Calculated properties

HSE06, without spin-orbit coupling gives RbDyO2 (R-3m) (remark: 4f levels left out) a calculated photodiode band gap of 5.08 eV.